Computed values

| crystal | space group | system | functional | surface energy per unit area [J/m²] | lab value |
|---|---|---|---|---|---|
| TiSrBaSe4 | P2_1/m, No. 11 | (010) facet, Se termination above BaSrTiSe2 | r²SCAN+rVV10 | 0.4 | - |
| Ta15Ba2O32 | R-3, No. 148 | (0001) facet, half a plane of Ta termination above Ba | r2SCAN | 1.0 | - |
| K2AuBi | Cmcm | (100) surface, ending in K over AuBi | r²SCAN+rVV10 | 0.3 | - |
| V2NbO7 | Pa-3, No. 205 | (100) facet, O termination above V | r2SCAN | 0.6 | - |
| Zn2InGa2 | I4/mmm | (001) surface, ending in half a plane of In over Zn | r2SCAN | 0.8 | - |
| HfMgY2O6 | P2_1/c, No. 14 | (010) facet, half a plane of O termination above half a plane of O and YO | r2SCAN | 1.7 | - |
| Na3GeTe3 | P2_1/c, No. 14 | (010) facet, Na termination above Te and Na | r²SCAN+rVV10 | 0.3 | - |
| SiO2 | P6322 | (21-30) surface, ending in O over Si2O, O and O | r2SCAN | 1.5 | SiO2 (phase not stated): mean surface energy 0.287 J/m² |
| Mg2AuAl | P63/mmc | (0001) surface, ending in Mg over AuAl | r2SCAN | 0.8 | - |
| BeSiAsP | Cc | (010) surface, ending in BeP over SiAs | r2SCAN | 1.1 | - |
| Sr6BiAlB6O18 | R-3, No. 148 | (10-11) facet, half a plane of AlO2 termination above O | r2SCAN | 1.2 | - |
| Sr4OCl6 | P6_3mc, No. 186 | (11-20) facet, Cl (out of SrCl2) termination above SrCl (out of SrCl2) and Sr2OCl2 | r²SCAN+rVV10 | 0.4 | - |
| Pt2ErSi2 | I4/mmm, No. 139 | (103) facet, Pt termination above Si | r2SCAN | 1.2 | - |
| CaMn4Si5O15 | P-1 | (100) surface, ending in MnO over O | r²SCAN+U | 1.0 | - |
| AuAgSr2O4 | C2/m, No. 12 | (201) facet, O termination above Sr2AgAuO2 | r2SCAN | 0.9 | - |
| PdK2RbF5 | P4/mbm, No. 127 | (100) facet, K termination above 2 F | r2SCAN | 0.4 | - |
| Ta2MnZn2O8 | C2/c, No. 15 | (100) facet, Zn termination above O | r²SCAN+U | 0.7 | - |
| HgIn4P4S | R3m | (11-20) surface, ending in HgIn4P4S over HgIn4P4S | r²SCAN+rVV10 | 0.7 | - |
| CmPt2 | Fd-3m, No. 227 | (311) facet, half a plane of Pt termination above Cm | r2SCAN | 1.6 | - |
| cubic spinel In2ZnO4 | - | (110) facet, half a plane of InO2 termination above ZnInO2 | r2SCAN | 1.5 | - |
| NiMgO3 | R-3, No. 148 | (10-14) facet, O termination above 2 O | r²SCAN+U | 1.6 | - |
| FeCo2Al3 | P4/mmm | (103) surface, ending in FeCo2Al3 over FeCo2Al3 | r2SCAN | 2.2 | - |
| AlB2 | P6/mmm, No. 191 | (0001) facet, half a plane of Al termination above 2 B | r2SCAN | 1.0 | - |
| La(SO4)Cl | P21/c | (11-2) surface, ending in O over O | r2SCAN | 0.4 | - |
| IrGe2 | C2/m, No. 12 | (20-1) facet, Ge termination above Ge and Ir | r2SCAN | 1.0 | - |
| CdHg3Te4 | Pmn2_1, No. 31 | (110) facet, CdTe termination above HgTe | r²SCAN+rVV10 | 0.3 | - |
| Na2Mg(CO3)2 | R-3 | (0001) surface, ending in Na over CO3 | r2SCAN | 0.3 | - |
| HfNi4P2 | P42/mnm | (211) surface, ending in Ni over NiP | r2SCAN | 1.8 | - |
| Ca(H2PO4)2·H2O | P-1, No. 2 | (-123) facet, H termination above H (out of CaH4O5), O (out of HPO2), H2O (out of CaH4O5), O (out of PO2), PO (out of PO2), H, CaH2O4 (out of CaH4O5), HPO (out of HPO2), HPO2, CaH3O5 (out of CaH4O5) and PO2 | r²SCAN+rVV10 | 0.5 | - |
| Ga3Zr2 | Fdd2, No. 43 | (010) facet, half a plane of Ga termination above Zr | r2SCAN | 1.9 | - |
| AuSeO3 | P-1, No. 2 | (001) facet, half a plane of Au termination above O | r²SCAN+rVV10 | 0.4 | - |
| BaP2O6 | P21/c | (001) surface, ending in O over P | r2SCAN | 0.5 | - |